DFT results

When BaMnAlF7 (C2/c) is calculated with r²SCAN+U (remark: without LO-TO splitting), the highest Γ-point phonon frequency is 653 cm^-1.